Computed values

AuSbS3 (space group P21/c)
functional: r2SCAN+rVV10
ΔE$_f$: -0.11 eV per atom

SrAg$_2$NpCl$_8$ (space group P$\bar{1}$)
functional: r2SCAN+U
ΔE$_f$: -1.75 eV per atom

CsMn$_5$Se$_8$ (space group C2/m)
functional: r²SCAN
ΔE$_f$: -0.87 eV per atom

RhTe$_6$I$_3$ (space group R$\bar{3}$c)
functional: r2SCAN+rVV10
ΔE$_f$: -0.24 eV per atom

Ca$_3$Ag$_3$Au (space group R$\bar{3}$)
functional: r²SCAN
ΔE$_f$: -0.41 eV per atom

BaTeF$_6$ (space group P2$_1$/c)
functional: r²SCAN
ΔE$_f$: -3.02 eV per atom

ZrRuIrSn (space group I$\bar{4}$m2)
functional: r²SCAN
ΔE$_f$: -0.63 eV per atom

Ti$_4$Zn$_3$Ga (space group Pmmm)
functional: r²SCAN
ΔE$_f$: -0.34 eV per atom